alpha-aluminum(III) oxide, Ca incorporated on the Al sublattice next to C incorporated on the Al sublattice, charge -1, spin 1/2, about C1 symmetry, nucleus: O with 1 C at 1.34 Å, 2 Al at 1.89 to 2.10 Å and 1 Ca at 2.11 Å, 1.34 Å from the atom with the most spin; PBEsol on HSE06 geometries; isotropic ¹⁷O hyperfine coupling a -38.3 MHz; axial ¹⁷O hyperfine coupling b (A∥ = a + 2b) -13.7 MHz; quadrupole coupling eQVzz/h of ¹⁷O -8.29 MHz; net spin on the atom (in its Voronoi cell) 0.077 electrons
m-hafnium(IV) oxide, Os incorporated on the Hf sublattice, charge +2, spin 1, about C1 symmetry, nucleus: O with 1 Os at 2.09 Å, 3 Hf at 2.22 to 2.30 Å and 2 O at 2.38 to 2.39 Å, 2.09 Å from the atom with the most spin; DFT-HSE06; isotropic ¹⁷O hyperfine coupling a 1.36 MHz; axial ¹⁷O hyperfine coupling b (A∥ = a + 2b) 3.60 MHz; quadrupole coupling eQVzz/h of ¹⁷O -6.56 MHz; field-gradient asymmetry η 0.11; net spin on the atom (in its Voronoi cell) 0.000 electrons; net s spin on the atom (in its PAW sphere) -0.001 electrons
monoclinic zirconium(IV) oxide, Hf incorporated on the Zr sublattice next to Ge incorporated on the Zr sublattice, charge -1, spin 1/2, about C1 symmetry, nucleus: O with 1 Ge at 1.84 Å and 2 Zr at 2.10 to 2.18 Å, 1.84 Å from the atom with the most spin; PBEsol on HSE06 geometries (remark: this charge is never the stable one); isotropic ¹⁷O hyperfine coupling a -57.2 MHz; axial ¹⁷O hyperfine coupling b (A∥ = a + 2b) -12.1 MHz; quadrupole coupling eQVzz/h of ¹⁷O -4.42 MHz; net spin on the atom (in its Voronoi cell) 0.078 electrons